Calculated properties

Within r²SCAN+U, Cu₃MnO₆ in Cmmm is found to have an imaginary part of the interband dielectric function at 3 eV of 9.5 and an imaginary part of the interband dielectric function at 5 eV of 3.3.
DyCd in Pm-3m was studied in r²SCAN, where its imaginary part of the interband dielectric function at 0.5 eV equals 6.9, its imaginary part of the interband dielectric function at 0.75 eV equals 8.7, its imaginary part of the interband dielectric function at 1 eV equals 18, its imaginary part of the interband dielectric function at 1.25 eV equals 22, its imaginary part of the interband dielectric function at 1.5 eV equals 20 and its imaginary part of the interband dielectric function at 2 eV equals 16.
Within r²SCAN, TiRh₂Pt in P4/mmm is found to have an imaginary part of the interband dielectric function at 0.5 eV of 14, an imaginary part of the interband dielectric function at 0.75 eV of 25, an imaginary part of the interband dielectric function at 1 eV of 37, an imaginary part of the interband dielectric function at 1.25 eV of 32, an imaginary part of the interband dielectric function at 1.5 eV of 39 and an imaginary part of the interband dielectric function at 2 eV of 44.
Within r²SCAN, ScHfAl₆ in P4/mmm is found to have an imaginary part of the interband dielectric function at 3 eV of 21 and an imaginary part of the interband dielectric function at 5 eV of 12.
Within r²SCAN, La₂Pt₈Sb in Amm2 is found to have an imaginary part of the interband dielectric function at 3 eV of 13 and an imaginary part of the interband dielectric function at 5 eV of 7.3.
Within r²SCAN, Sr3Rh2Sn4 in C2/m is found to have an imaginary part of the interband dielectric function at 3 eV of 10 and an imaginary part of the interband dielectric function at 5 eV of 5.7.
Ba₂CaAl₂Ge₂ in Immm was studied in r²SCAN, where its imaginary part of the interband dielectric function at 3 eV equals 14 and its imaginary part of the interband dielectric function at 5 eV equals 6.1.
ZrPdCuAl in P6̄m2 was studied in r²SCAN, where its imaginary part of the interband dielectric function at 0.5 eV equals 52, its imaginary part of the interband dielectric function at 0.75 eV equals 44, its imaginary part of the interband dielectric function at 1 eV equals 23, its imaginary part of the interband dielectric function at 1.25 eV equals 15, its imaginary part of the interband dielectric function at 1.5 eV equals 15 and its imaginary part of the interband dielectric function at 2 eV equals 18.
Co₂Se in Cmcm was studied in r²SCAN+rVV10, where its imaginary part of the interband dielectric function at 3 eV equals 9.6 and its imaginary part of the interband dielectric function at 5 eV equals 4.7.
Y₂CoIr₃Si₄ in P4̄m2 was studied in r²SCAN, where its imaginary part of the interband dielectric function at 0.5 eV equals 55, its imaginary part of the interband dielectric function at 0.75 eV equals 44, its imaginary part of the interband dielectric function at 1 eV equals 42, its imaginary part of the interband dielectric function at 1.25 eV equals 27, its imaginary part of the interband dielectric function at 1.5 eV equals 26 and its imaginary part of the interband dielectric function at 2 eV equals 17.
Ni₅Si₂P₃ in Pbca was studied in r²SCAN, where its imaginary part of the interband dielectric function at 0.5 eV equals 63, its imaginary part of the interband dielectric function at 0.75 eV equals 46, its imaginary part of the interband dielectric function at 1 eV equals 40, its imaginary part of the interband dielectric function at 1.25 eV equals 31, its imaginary part of the interband dielectric function at 1.5 eV equals 28 and its imaginary part of the interband dielectric function at 2 eV equals 21.
Within r²SCAN, Sr₃Ag₂Al₇ in R3̄m is found to have an imaginary part of the interband dielectric function at 0.5 eV of 74, an imaginary part of the interband dielectric function at 0.75 eV of 44, an imaginary part of the interband dielectric function at 1 eV of 32, an imaginary part of the interband dielectric function at 1.25 eV of 25, an imaginary part of the interband dielectric function at 1.5 eV of 24 and an imaginary part of the interband dielectric function at 2 eV of 19.
Within r²SCAN, SrW₆S₈ in R3̄ is found to have an imaginary part of the interband dielectric function at 3 eV of 11 and an imaginary part of the interband dielectric function at 5 eV of 9.5.
Within r²SCAN+rVV10, BaAu₂Sb₂ in P4/nmm is found to have an imaginary part of the interband dielectric function at 0.5 eV of 38, an imaginary part of the interband dielectric function at 0.75 eV of 24, an imaginary part of the interband dielectric function at 1 eV of 22, an imaginary part of the interband dielectric function at 1.25 eV of 14, an imaginary part of the interband dielectric function at 1.5 eV of 14 and an imaginary part of the interband dielectric function at 2 eV of 16.
CePtSn in Pnma was studied in r²SCAN, where its imaginary part of the interband dielectric function at 0.5 eV equals 41, its imaginary part of the interband dielectric function at 0.75 eV equals 26, its imaginary part of the interband dielectric function at 1 eV equals 26, its imaginary part of the interband dielectric function at 1.25 eV equals 25, its imaginary part of the interband dielectric function at 1.5 eV equals 21 and its imaginary part of the interband dielectric function at 2 eV equals 17.
DyMg₂Cu₉ in P6₃/mmc was studied in r²SCAN, where its imaginary part of the interband dielectric function at 0.5 eV equals 164, its imaginary part of the interband dielectric function at 0.75 eV equals 79, its imaginary part of the interband dielectric function at 1 eV equals 41, its imaginary part of the interband dielectric function at 1.25 eV equals 23, its imaginary part of the interband dielectric function at 1.5 eV equals 12 and its imaginary part of the interband dielectric function at 2 eV equals 8.1.